[G0W0@PBE] defect chalcopyrite ZnGa2Se4 in I-4, on the r2SCAN structure: calculated energy band gap = 2.6 eV; vs measured: band gap = 2.2 eV (defect chalcopyrite, 298 K, approximate)
[r²SCAN0] ZnAl2O4 spinel in Fd-3m, #227, on the r2SCAN structure: calculated energy band gap = 7.2 eV
[r²SCAN0] Cu2CoSnS4 in I-42m, #121: calculated energy band gap = 2.6 eV
[HISS] KInS2 in C2/c, #15, on the r2SCAN+rVV10 structure: calculated energy band gap = 3.8 eV